First-principles data

Sm3Co6Sn5 intermetallic (#71) was studied in r2SCAN meta-GGA, where its G equals 53 GPa and its Young's modulus equals 134 GPa.